Formula & Symmetry & System & Method & Remark & Result & experiment \\
\hline
BC2Re2Sc2 & P1 & - & DFT-r2SCAN & - & density of states within about 0.4 eV of the Fermi energy 0.378 states/eV per atom & - \\
1T-SiTe2 & P-3m1 & - & r2SCAN+D4 & - & density of states within about 0.2 eV of the Fermi energy 0.421 states/eV per atom; ⟨vF⟩ 4.993 10⁵ m/s & - \\
TiNi2Al & Fm-3m & +1.6% biaxial strain in the (001) plane, other dimensions held & DFT (LDA) & - & theoretical electronic band gap 0.0 eV & unstrained TiNi2Al (Heusler, Fm-3m): band gap = 0 eV (a metal, no gap) \\
Cu2LuMg & Fm-3m & - & PET-OMat-S (machine-learned potential) & - & vL (polycrystal) 3.619 km/s; transverse acoustic velocity vT in polycrystalline form 1.744 km/s; θD^el 225.0 K & - \\
CuPt & C2 & -3.6% (100) biaxial strain & DFT-r2SCAN & - & lattice parameter along the a axis 9.558 Å; unit cell dimension b 5.191 Å; c-axis lattice parameter 4.436 Å; volumetric mass density 16.41 g/cm3; average nearest-neighbor distance 2.542 Å; shortest Cu nearest-neighbour distance 2.525 Å & unstrained CuPt (hongshiite, R-3m): density = 15.75 g/cm³ \\
CdSnO2 & Pmn21 & -0.75% uniaxial strain along [010] & r2SCAN+rVV10 & - & longest Sn–neighbour distance in the first coordination sphere 2.166 Å; mean transverse normal strain 0.110 % & - \\
Ga2Mg3Pd4 & P-3m1 & - & PET-MAD-S 1.6 (machine-learned potential) & - & volume per atom 15 Å^3/atom & - \\
MnNi4P3Y2 & P-4m2 & - & DFT-PBEsol & - & lowest optical phonon frequency at Γ (imaginary shown as negative) 113.5 1/cm & - \\
O4SiZn2 & I4/mmm & - & DFT-PBEsol & doubtful & average electron effective mass 0.30 m_e & - \\
SiTi & Cmmm & - & DFT-r2SCAN & - & lattice parameter along the a axis 3.655 Å; unit cell dimension b 4.134 Å; c-axis lattice parameter 3.805 Å; volumetric mass density 4.388 g/cm3; average nearest-neighbor distance 2.638 Å; shortest Si nearest-neighbour distance 2.638 Å & SiTi (orthorhombic, Pnma): density = 4.32 g/cm³ (theoretical density) \\
Mo3Co2Cu3 & R32 & - & DFT-r2SCAN & - & Poisson's ratio (Hill) 0.369; vL (polycrystal) 5.489 km/s; transverse acoustic velocity vT in polycrystalline form 2.500 km/s; θD^el 356.8 K & - \\
CoSc2O & R-3m & -2% uniaxial strain along [0001] & PBEsol+DMFT & - & largest persistent d-electron local moment in the paramagnet 0.247 μ_B; largest instantaneous d-shell magnetic moment 1.422 μ_B; m*/m_band 1.281 & - \\